DFT results

Q: What does r2SCAN give for a neutral vacancy on the Sr sublattice (VSr) (5-fold site) in OsSr₃O₆ (P-1, no. 2) (30-atom supercell) (remark: doubtful: the cell, or its vacuum, may be too small for this result)?
A: The density of states within about 0.4 eV of the Fermi level is 0.338 states/eV per atom.

Q: What does SCAN+rVV10 give for a P dopant on a Se site (PSe) in WSeTe (Pmmn, no. 59) (on 1 of 8 sublattice sites) (remark: doubtful)?
A: The net spin moment of the cell is 0.362 μB and the largest spin moment on one atom is 0.065 μB.